Computed values

TbZrNi2Sb2 in R3m was studied in r²SCAN, where its ΔHf equals -0.9 eV atom⁻¹. Within GGA-PBEsol, lead zirconate (PbZrO3) in Ima2 is found to have a ΔHf of -2.5 eV atom⁻¹. Within r²SCAN, CuGaCl4 in P-43n is found to have a ΔHf of -1.1 eV atom⁻¹. Pt8Si3 in I4/mcm was studied in r²SCAN, where its ΔHf equals -0.6 eV atom⁻¹.